Computed values

C1 Sn1 Y2 (space group R3̄m)
functional: PBEsol
density of states within about 0.2 eV of the Fermi level: 0.369 states/eV per atom
mean Fermi velocity: 5.193 10⁵ m/s
shear modulus (Hill average): 51.19 GPa
Young's modulus (Hill average): 127.4 GPa
elastic constant C11: 160.9 GPa
elastic constant C12: 47.98 GPa

Au1 C1 Co1 Sr2 (space group P4/mmm)
functional: r2SCAN
density of states within about 0.2 eV of the Fermi level: 0.419 states/eV per atom

Ba1 Cu2 Ga2 (space group I4/mmm)
functional: revTPSS
density of states within about 0.2 eV of the Fermi level: 0.506 states/eV per atom

Ta1 Ti1 W2 (space group Imm2)
functional: PBEsol
density of states within about 0.2 eV of the Fermi level: 0.897 states/eV per atom
mean Fermi velocity: 4.293 10⁵ m/s
shear modulus (Hill average): 81.64 GPa
Young's modulus (Hill average): 218.7 GPa
Drude plasma energy (mean over directions): 5.996 eV
resistivity times mean free path, ρλ (mean over directions): 7.238 10⁻¹⁶ Ω m²

MnP-type NiSi (space group Pnma), +2% biaxial strain in the (100) plane, other dimensions held
functional: r2SCAN
remark: doubtful
density of states within about 0.2 eV of the Fermi level: 0.254 states/eV per atom

Ir1 Rh3 (space group Pm3̄m), ε_[001] = +1.5%, uniaxial
functional: SCAN
density of states within about 0.2 eV of the Fermi level: 1.188 states/eV per atom
mean Fermi velocity: 5.269 10⁵ m/s

ordered In₀.₅Ga₀.₅ (space group P6̄m2)
functional: TPSS
density of states within about 0.2 eV of the Fermi level: 0.438 states/eV per atom
mean Fermi velocity: 13.49 10⁵ m/s

Cu7 Si1 (space group Fm3̄m), ε_[110] = -0.5%, uniaxial
functional: r2SCAN
density of states within about 0.2 eV of the Fermi level: 0.254 states/eV per atom
energy relative to the unstrained cell: 0.164 meV/atom
uniaxial stress, positive in tension: -0.912 GPa

Ca1 Ga2 Li2 Sc1 (space group P3̄m1), under biaxial strain of +4.5% in the (0001) plane, other dimensions fixed
functional: PBEsol
density of states within about 0.2 eV of the Fermi level: 0.670 states/eV per atom
energy relative to the unstrained cell: 28.19 meV/atom
mean in-plane stress, positive in tension: 4.471 GPa

LuAl2Si2 (space group P-3m1), +1.6% biaxial strain in the (0001) plane
functional: rev-vdW-DF2
density of states within about 0.2 eV of the Fermi level: 0.277 states/eV per atom
energy relative to the unstrained cell: 3.480 meV/atom
mean in-plane stress, positive in tension: 2.205 GPa

Ag3 Ru1 Sc4 (space group P4/mmm)
functional: PBEsol
density of states within about 0.2 eV of the Fermi level: 0.764 states/eV per atom
shear modulus (Hill average): 36.28 GPa
Young's modulus (Hill average): 97.41 GPa
elastic constant C11: 150.2 GPa
elastic constant C12: 79.69 GPa
elastic constant C13: 88.47 GPa

Br2 Fe2 O1 S2 Sr2 (space group I4/mmm)
functional: r2SCAN
density of states within about 0.2 eV of the Fermi level: 0.184 states/eV per atom
spin polarisation near the Fermi level: -29.16 %
largest spin moment on one atom: 3.465 μB

Ta2Mo3VC3 (space group P3m1)
functional: r2SCAN
density of states within about 0.2 eV of the Fermi level: 0.437 states/eV per atom

Cr1 Cu3 (space group Fm3̄m)
functional: PBEsol
remark: not the ground state
density of states within about 0.2 eV of the Fermi level: 0.637 states/eV per atom
mean Fermi velocity: 3.781 10⁵ m/s
spin polarisation near the Fermi level: 11.56 %
shear modulus (Hill average): 35.57 GPa
Young's modulus (Hill average): 98.47 GPa
elastic constant C11: 144.6 GPa

F6 Fe1 Ta1 (space group Fm3̄m)
functional: PBEsol
density of states within about 0.2 eV of the Fermi level: 0.600 states/eV per atom
spin polarisation near the Fermi level: -100 %
shear modulus (Hill average): 22.44 GPa
Young's modulus (Hill average): 61.22 GPa
elastic constant C11: 149.2 GPa
elastic constant C12: 37.99 GPa

S5 Se1 Ti3 (space group R3)
functional: optPBE-vdW
density of states within about 0.2 eV of the Fermi level: 0.155 states/eV per atom

Mg3 Rh4 Ti1 (space group P4/mmm)
functional: PBEsol
density of states within about 0.2 eV of the Fermi level: 0.385 states/eV per atom
shear modulus (Hill average): 73.96 GPa
Young's modulus (Hill average): 190.3 GPa
elastic constant C11: 256.0 GPa
elastic constant C12: 95.66 GPa
elastic constant C13: 104.9 GPa

La2 Ni1 Sn3 (space group Pmm2)
functional: HSEsol
density of states within about 0.2 eV of the Fermi level: 0.337 states/eV per atom

Au1 Ge1 Te4 (space group C2/m)
functional: rev-vdW-DF2
density of states within about 0.2 eV of the Fermi level: 0.581 states/eV per atom

Mo1 Zr4 (space group C2/m), lattice parameters set to Ta₄Mo values
functional: vdW-DF-C09
density of states within about 0.2 eV of the Fermi level: 1.132 states/eV per atom

Al1 As4 N1 Sb4 (space group I4̄), ε_[110] = +0.5%, uniaxial
functional: LDA
density of states within about 0.2 eV of the Fermi level: 0.149 states/eV per atom

Hf1 Ir4 Ta1 Zn2 (space group P4/mmm)
functional: LDA
density of states within about 0.2 eV of the Fermi level: 0.270 states/eV per atom

Au1 Cu1 Zn2 (space group P4/mmm)
functional: r2SCAN
density of states within about 0.2 eV of the Fermi level: 0.233 states/eV per atom
mean Fermi velocity: 12.76 10⁵ m/s
Drude plasma energy (mean over directions): 8.963 eV
Drude plasma energy (in the basal plane): 9.056 eV
Drude plasma energy (along c): 8.773 eV
resistivity times mean free path, ρλ (mean over directions): 8.440 10⁻¹⁶ Ω m²

SrCdSi (space group I-4m2), on the lattice of SrAgSi
functional: HSE06
density of states within about 0.2 eV of the Fermi level: 0.365 states/eV per atom